DFT results

According to PBEsol, Pb3Pt2 (space group P-3m1) has an elastic constant C33 of 91.46 GPa, an elastic constant C44 of 23.09 GPa, a Poisson's ratio (Hill average) of 0.405, a longitudinal speed of sound in a polycrystal of 2.719 km/s, a transverse speed of sound in a polycrystal of 1.086 km/s and an elastic Debye temperature of 127.4 K.
According to WC, TlY3Mg2 (space group P-3m1) has an elastic constant C33 of 117.7 GPa, an elastic constant C44 of 24.37 GPa, a Poisson's ratio (Hill average) of 0.276, a longitudinal speed of sound in a polycrystal of 4.043 km/s, a transverse speed of sound in a polycrystal of 2.249 km/s and an elastic Debye temperature of 250.7 K.